Simulation summary

According to PET-OMat-S (machine-learned potential), Zn₃S₂Te [I-4m2] has an elastic constant C44 of 33.84 GPa, a Poisson's ratio (Hill average) of 0.295, a longitudinal speed of sound in a polycrystal of 4.476 km/s, a transverse speed of sound in a polycrystal of 2.411 km/s and an elastic Debye temperature of 281.3 K.
According to PET-MAD-S 1.6 (machine-learned potential), In₅GaP₂Sb₄ [Cm] has a transverse speed of sound in a polycrystal of 2.103 km/s and an elastic Debye temperature of 223.5 K.